First-principles data

| Formula | Theory | Share of the lattice thermal conductivity that is tunnelling between modes at 300 K by the Boltzmann equation in r2SCAN [%] | Ratio of the best direction's lattice thermal conductivity to the worst's at 300 K by the Boltzmann equation in r2SCAN | Lattice thermal conductivity in its worst direction at 300 K by the Boltzmann equation in r2SCAN [W/(m K)] | Mean width of the phonons, as a share of their frequency, at 300 K by the Boltzmann equation in r2SCAN [%] | Mean lattice thermal conductivity in r2SCAN at 300 K [W/(m K)] |
|---|---|---|---|---|---|---|
| h-InO3Y | Boltzmann equation in r2SCAN | 4.37 | 1.10 | 12.12 | 1.76 | 12.5 |